Computed values

At the BEEF-vdW on rescaled rev-vdW-DF2 geometries level, Sn in place of one Ta atom 0.8 Å below the Si-terminated TaSi2(10-12) surface (Sn relaxes off the site) (remark: the same calculation in rev-vdW-DF2 missed its lab check on pure metals; reference state: metastable, as a structure with a displaced host atom lies lower) shows an impurity segregation energy, E(this site) − E(same site type 4.2 Å deep) of -3.44 eV. At the PBEsol on r2SCAN geometries level, Sc substituting for Ni at the (110) antiphase boundary in NiAl [Pm$\bar{3}$m] (R = 1/2[1$\bar{1}$1], after in-plane sliding away from the ideal structure) (remark: not checked against measurements) shows an E$_{seg}$ at the site nearest the fault plane, negative for binding of -0.592 eV. At the PBEsol on r2SCAN geometries level, Tl on Si's site at the extrinsic stacking fault on (111) in SiC [F-43m] (charge -1) (remark: not checked against measurements) shows a dopant segregation energy at the site closest to the fault plane, taken from the side of the polar fault with the lower dopant energy, negative values meaning segregation is favored of 0.148 eV and a dopant segregation energy at the most favorable site near the fault, taken from the side of the polar fault with the lower dopant energy, negative values meaning segregation is favored of -0.014 eV. According to rev-vdW-DF2, a single Ge-for-Ir substitution 0.6 Å under the terminating Si plane of IrSi(011) (axis convention b < a < c, Ge relaxes away from the substitutional site) (remark: this method missed its lab check on pure metals; metastable, as the impurity lies lower away from the site; reference state: a whole plane shifted sideways, so it may depend on the slab's size) has an impurity segregation energy, E(this site) − E(same site type 3.5 Å deep) of -1.29 eV.